Computed values

[DFT-HSE06] AsCaLi (#194) (remark: doubtful: it includes the strain energy of another functional's geometry): formation energy = -1.16 eV atom⁻¹
[DFT-HSE06] Ta5Mo (Cmmm) (remark: doubtful: it includes the strain energy of another functional's geometry): formation energy = -0.07 eV atom⁻¹
[PET-MAD-S 1.6 (machine-learned potential)] Ca₂F₆Hg (#71): formation energy = -3.39 eV atom⁻¹
[DFT-PBEsol] Ge₂ScY (#38): formation energy = -0.92 eV atom⁻¹
[vdW-DF2] Ba4SiGeO4Se4 (Pm): formation energy = -2.22 eV atom⁻¹
[PET-OMAD-S (machine-learned potential)] Al₄Hf₆NbTa (#12): formation energy = -0.28 eV atom⁻¹
[DFT-r2SCAN] LiAg4Br5 (I4/m): formation energy = -0.80 eV atom⁻¹
[SCAN+rVV10] BaCaIn₂O₂Sr₄ (#139): formation energy = -1.51 eV atom⁻¹
[DFT-PBEsol] NiRu₃ (#187): formation energy = 0.07 eV atom⁻¹
[HSE06+D3(BJ)] GeNb₄Se₄Si₃ (#121) (remark: doubtful: it includes the strain energy of another functional's geometry): formation energy = -0.75 eV atom⁻¹
[RPA@r²SCAN] AlGa₄N₆Y (#156): formation energy = -0.83 eV atom⁻¹
[DFT (LDA)] As₂F₈KRb (#5) (remark: doubtful: it includes the strain energy of another functional's geometry): formation energy = -2.52 eV atom⁻¹
[TM] C₂GeSi₅ (#156): formation energy = 0.31 eV atom⁻¹
[SevenNet-0 (machine-learned potential)] CaO₅PbZr (#2): formation energy = -2.34 eV atom⁻¹
[DFT-PBEsol] CdHg₂Te₄Zn (#115): formation energy = -0.25 eV atom⁻¹
[AM05] C₆Si₅Ti (#156): formation energy = -0.18 eV atom⁻¹
[DFT-PBEsol] Al₃PdRh₂Zr₃ (#189): formation energy = -0.85 eV atom⁻¹
[DFT-PBEsol] AsIn₃P₂ (#44): formation energy = -0.20 eV atom⁻¹
[vdW-DF3-opt2] Cs₂F₆Pb (#164): formation energy = -2.61 eV atom⁻¹
[DFT-HSE06] CuRhSnTi (#216): formation energy = -0.61 eV atom⁻¹
[PET-MAD-S 1.6 (machine-learned potential)] Pd₂Zn₃ (#166): formation energy = -0.46 eV atom⁻¹
[SevenNet-l3i5 (machine-learned potential)] Cd₂MgS₂Te (#119): formation energy = -0.80 eV atom⁻¹
[PET-OMat-S+D3(BJ) (machine-learned potential)] Ag2ZnSiSe3S (Pmn21): formation energy = -0.38 eV atom⁻¹
[rev-vdW-DF2] ScHfZnGa (P4mm): formation energy = -0.41 eV atom⁻¹
[rev-vdW-DF2] Ag₃HfNaS₄ (#215): formation energy = -0.83 eV atom⁻¹
[DFT-PBEsol] CuPtY₂ (#225): formation energy = -0.73 eV atom⁻¹
[DFT-PBEsol] Li3NbV2Co3Al3 (Imm2): formation energy = -0.29 eV atom⁻¹
[OFR2] NbIr7 (Fm-3m): formation energy = -0.28 eV atom⁻¹
[SevenNet-l3i5 (machine-learned potential)] LaLi₂O₄Rh (#10): formation energy = -1.85 eV atom⁻¹
[DFT-HSE06] InLaSe₂ (#160): formation energy = -1.49 eV atom⁻¹
[DFT-HSE06] Cu2AlGaSe2Te2 (C2): formation energy = -0.57 eV atom⁻¹
[DFT-HSE06] Cu2InGaSe2O2 (Fmm2): formation energy = -0.74 eV atom⁻¹